Calculated properties

compound, symmetry, functional, result
NiRh₂ZnC, "P4/mmm, #123", DFT (r2SCAN), C 2p orbital occupancy per atom 3.3; occupied C 2p band centre relative to E_F -6.09 eV
TlAgS, "Pnma, #62", DFT (r2SCAN), bulk elastic modulus 34 GPa